Calculations on silver antimony diselenide in C2/c, No. 15 with r²SCAN yield a calculated least direct gap with spin-orbit coupling of 0.18 eV.